Computed values

## (010) MnCd3Te4 surface in Pmm2, No. 25
r2SCAN results
surface formation energy: 0.27 J m⁻²